Computed values

* exchange reaction MoBr4(g) + BCl3(g) → MoBr3Cl(g) + BBrCl2(g): ωB97X-D3(BJ) Mo–Br interatomic distance for the bond that reacts in the first reactant 2.36 angstrom, Mo–Br Mayer bond order in the first reactant (reacting bond) 1.17, Hirshfeld charge of Mo in the first reactant 0.49 e, length of the boron–chlorine bond that reacts in the second reactant 1.74 angstrom, Mayer bond order of the reacting B-Cl bond in the second reactant 1.33, B Hirshfeld charge (reactant 2) 0.16 e
* reactant complex (RC) of the protolysis MoBr4(g) + CH3OH(g) → Mo(CH3O)Br3(g) + HBr(g), spin triplet: ωB97X-D3(BJ) d(Mo–Br) for the bond broken by the reaction 2.40 angstrom, MBO of the Mo–Br bond that breaks in the reaction 1.06, d(H–O) for the bond broken by the reaction 0.97 angstrom, MBO of the H–O bond that breaks in the reaction 0.94, Mo–O distance (bond formed in the reaction) 2.26 angstrom, bond order (Mayer) of the Mo–O bond formed on going from reactants to products 0.28
* product complex of the gas-phase reaction MoO2Br2 + Si(OH)3(Si(OH)3) → MoO2(Si(OH)3)Br + SiBr(OH)3, singlet; second reactant: a molecular model of an oxygen vacancy, which is an Si-Si bond; surface modeled: silica: ωB97X-D3(BJ) d(Mo–Br) for the bond broken by the reaction 4.87 angstrom, MBO of the Mo–Br bond that breaks in the reaction 0.00, scissile Si–Si bond distance 3.61 angstrom, MBO(Si–Si), bond broken by the reaction 0.00, Mo–Si distance (bond formed in the reaction) 2.53 angstrom, bond order (Mayer) of the Mo–Si bond formed on going from reactants to products 0.90